First-principles data

monoclinic InSbSe₄ (P2/m), temperature: 900, bands: hse06, doping: 20 / Boltzmann transport at a constant relaxation time (r²SCAN's bands fitted to HSE06's, with spin-orbit coupling) / constant-relaxation-time thermoelectric power for 10²⁰ holes/cm³ at 900 K 111 μV K⁻¹ / transport effective mass of holes for p = 10²⁰ cm⁻³ at 900 K 1.00 mₑ / Fermi surface complexity factor at 900 K for a hole concentration of 10²⁰ cm⁻³ 2.2 / peak thermoelectric power factor (PF) for holes at 900 K with a constant relaxation time of 10 fs 45.7 μW/(cm K²) / maximum p-type power factor along the best axis at 900 K (τ = 10 fs) 53.6 μW/(cm K²) / p-type PF_best/PF_worst at 900 K and the optimal doping for the best axis 1.3
rhombohedral MgSb₂Te₄ (R3̄m), temperature: 900, bands: hse06, doping: 20 / Boltzmann transport at a constant relaxation time (r²SCAN's bands fitted to HSE06's, with spin-orbit coupling) / constant-relaxation-time thermoelectric power for 10²⁰ holes/cm³ at 900 K 138 μV K⁻¹ / transport effective mass of holes for p = 10²⁰ cm⁻³ at 900 K 0.55 mₑ / Fermi surface complexity factor at 900 K for a hole concentration of 10²⁰ cm⁻³ 0.6 / peak thermoelectric power factor (PF) for holes at 900 K with a constant relaxation time of 10 fs 28.7 μW/(cm K²) / maximum p-type power factor along the best axis at 900 K (τ = 10 fs) 40.4 μW/(cm K²) / p-type PF_best/PF_worst at 900 K and the optimal doping for the best axis 1.5